Calculated properties

Q: What does GGA-PBE give for WAl (P-6m2)?
A: The lowest optical phonon at the zone centre (negative if imaginary) is 178.5 cm⁻¹.